First-principles data

Calculations on a surface Zn atom (bonded to 3 O, and to N of the adsorbate; 1.1 Å below the adsorbate-free surface's top heavy atom; one of 2 alike) beside the adsorbed product of the step O-H* + ZrCp(NMe2)3 → O-Zr(C5H5)(NMe2)2* + HNMe2 on hydroxylated wurtzite ZnO(0001), with 5.6 bridging OH per nm² (coverage 0.92 per nm²) with PBEsol ΔSCF on r2SCAN+rVV10 geometries (remark: its lab check passed, but had no case like this; the slab has an unscreened polarization field; the slab's own field lowers the top's lines by roughly 0.2 eV against the substrate's; its calibration, in a metal, may not carry over; the product may have lower forms) yield a BE(Zn 2p3/2) relative to E_vac of the surface prior to adsorption (single-line experimental calibration) of 1024.09 eV.